formula & method & remark & result \\
\hline
Li2CN2(101) (I4/mmm) covered by CoSi2(111) (Fm-3m) & r2SCAN+rVV10 & this method failed a lab check: work of separation & work of separation 0.659 J/m² \\
Zn2SnO4(001) (Imma) [spinel (100)] covered by Pt(100) (Fm-3m) & r2SCAN+rVV10 & - & shortest distance across 2.12 Å \\
BaHfN2(001) (P4/nmm) covered by Hf(0001) (P6_3/mmc) & r2SCAN+rVV10 & - & shortest distance across 2.07 Å; interface dipole 4.08 eV \\
Na2O(110) (antifluorite type)/Cu(111) interface & r2SCAN+rVV10 & this method failed a lab check: a work of adhesion's change between two substrates & work of separation 1.05 J/m²; work of adhesion (at most twice the metal's surface energy) 1.05 J/m²; contact angle 116 degrees \\